We ran r2SCANh on monoclinic NiP2 (space group C2/c) and found that its heat of formation is -0.46 eV/atom. As measured, NiP2 (C2/c) has a formation enthalpy of -129.3 kJ/mol (298 K, relative to white phosphorus).
When Nb2CuNaS4 (space group P3m1) is calculated with r2SCANh, the heat of formation is -1.24 eV/atom.
We ran r²SCAN on half-Heusler RhMnSb and found that its heat of formation is -0.46 eV/atom.
When Al2Tl2Li3F11 (space group P1) is calculated with r²SCAN, the heat of formation is -3.17 eV/atom.
When MnCs2TeO6 (space group P-6m2) is calculated with r2SCAN+U, the heat of formation is -1.64 eV/atom.
We ran GGA-PBE on BeLiH3 (space group Pnma) and found that its heat of formation is -0.12 eV/atom.
We ran r2SCANh on FeO (iron(II) oxide) (space group C2/m) and found that its heat of formation is -1.44 eV/atom. In experiments on FeO (Fm-3m), the formation enthalpy is -272 kJ/mol, or -1.41 eV/atom.
When RuCrCa2O6 (space group P21/c) is calculated with r2SCAN+rVV10, the heat of formation is -2.49 eV/atom.
We ran HSE on GaCd2AgO4 (space group I-42m) and found that its heat of formation is -1.13 eV/atom.
When ThGdGe4 (space group P6/mmm) is calculated with r²SCAN, the heat of formation is -0.53 eV/atom.
When Sr2MnTeO6 (space group Fm-3m) is calculated with r2SCAN+U, the heat of formation is -2.40 eV/atom.
When Ti3Al3Na4O12Cl (space group P-43n) is calculated with r²SCAN, the heat of formation is -2.94 eV/atom.
When PdCdCs2F6 (space group Fm-3m) is calculated with r²SCAN, the heat of formation is -2.42 eV/atom.
When Mo2AlLi3O6 (space group C2/m) is calculated with r2SCAN+U, the heat of formation is -2.38 eV/atom.
When RuRbBrF5 (space group P21/m) is calculated with r2SCAN+rVV10, the heat of formation is -2.11 eV/atom.
When Co4MgSc (space group F-43m) is calculated with r²SCAN, the heat of formation is -0.16 eV/atom.